Simulation summary

Within DFT (PBEsol), polar orthorhombic (Pca21) ZrO2 with Y on 12.5% of the cation sites and compensating vacancies on 3.12% of the O sites ((001) film at 0% biaxial strain, one quasi-random Zr28Y4O62 cell, single domain, axis 1 the long one and 3 along the polarization as counted from fluorite) (remark: not checked against measurements; a more distorted form of the stress-free polar phase is lower) is found to have an out-of-plane d33,f of a substrate-clamped film of -2.67 pm/V.
Within DFT (PBEsol), polar orthorhombic (Pca21) Hf0.5Zr0.5O2 with Ba on 6.25% of the cation sites and compensating vacancies on 3.12% of the O sites ((001) film at 0% biaxial strain, one quasi-random Hf15Zr15Ba2O62 cell, single domain, axis 1 the long one and 3 along the polarization as counted from fluorite) (remark: not checked against measurements) is found to have an out-of-plane d33,f of a substrate-clamped film of -4.81 pm/V.